Simulation summary

- La3BiS6 (Cmc21): r2SCAN+rVV10 density 4.98 g/cm³
- CsCr(SeO4)2 (P-3): r²SCAN hole mass (in the ab plane) 12 m_e
- Ho2OsGe2 (No. 12): r²SCAN mean Bader basin volume (Ho) 16.9 Å³, mean Bader basin volume (Os) 23.8 Å³, mean Bader basin volume (Ge) 21.8 Å³
- Ba3TiAs4 (No. 62): r2SCAN+rVV10 distance to the next valence band 0.09 eV
- MoCrAs4 (No. 8): r²SCAN volume 16.8 Å³ per atom
- C8H5NOS2 (No. 33): r2SCAN+rVV10 energy of formation -0.04 eV per atom
- LiTaCoGa (F-43m): r²SCAN energy above hull 45 meV/atom, cohesive energy 4.55 eV/atom, density 10.39 g/cm³, formation energy with spin-orbit coupling -0.274 eV/atom
- Pb6O(BO3)3F (No. 57): HSE06 computed band gap 3.85 eV
- Cs2Ca2US6 (C2/m): r2SCAN+rVV10 shifted to the HSE06 gap computed onset above band gap 0.40 eV, onset of direct absorption at 10 per μm 3.03 eV, direct absorption at 589 nm 0.00 per μm, efficiency of an ideal solar cell 0.5 μm thick by direct absorption 6.9 %
- Hf2Co2Cu (No. 71): r²SCAN largest spin moment within a sphere 0.81 μB
- Ti6Mn5Co (Immm): r²SCAN resistivity times mean free path along worst axis 13.2 ×10⁻¹⁶ Ω m², spin polarisation of current -28 %
- Ba2MnBr6 (P21/c): r2SCAN+U+rVV10 nearest neighbours (Mn–Br) 2.64 Å, nearest neighbours (Ba–Br) 3.24 Å